First-principles data

Calculations on the reaction HfCp(NMe2)3 → Hf(C5H5)(NMe2)2* + NMe2* (HfCp(NMe2)3 = (cyclopentadienyl)tris(dimethylamido)hafnium) at a full inhibitor layer of trichloro(propyl)silane (bound by Si(nPr)Cl3 → SiC3H7Cl2* + Cl*; 2.0 per nm²) on bare Cu(111) (1.48 nm² cell) with r2SCAN+rVV10 (remark: an unconfirmed saddle; the inhibitors move aside, over an unknown barrier) yield a reacting Hf-N distance at the transition state of 3.05 Å and a reacting N-Cu distance at the transition state of 2.07 Å.

With r2SCAN+rVV10, we obtain for the reaction Hf(NMe2)4 → Hf(NMe2)3* + NMe2* (Hf(NMe2)4 = tetrakis(dimethylamido)hafnium) at a full inhibitor layer of benzenethiol (bound by PhSH → C6H5* + S* + ½ H2; 2.0 per nm²) on bare W(110) (1.48 nm² cell) (remark: the inhibitors move aside, over an unknown barrier) a reacting Hf-N distance at the transition state of 2.45 Å and a reacting N-W distance at the transition state of 2.64 Å.